{"formula": "orthorhombic LiCaN", "sg": "Pnma", "xc": "DD-r2SCANH", "calculated band gap [eV]": 3.02}
{"formula": "orthorhombic SBr4", "sg": "Pmmn", "xc": "HSE", "calculated band gap [eV]": 1.82}
{"formula": "Rb2NaBN2", "sg": "I4/mmm", "xc": "r²SCAN", "calculated band gap [eV]": 0.65}
{"formula": "cubic LiTl2ScCl6", "sg": "Fm-3m", "xc": "HSE", "calculated band gap [eV]": 5.09}